{"formula": "BaSrZr2O6", "sg": "P-6m2, no. 187", "xc": "PBEsol", "remark": "doubtful", "hole eff. mass (directional harmonic avg.) [m_0]": 2.706}